Calculated properties

Compound & Space group & Theory & Magnetic moment per atom [μ_B/atom] \\
\hline
Y₄GaSb & C2/c, #15 & r2SCAN & 0.43 \\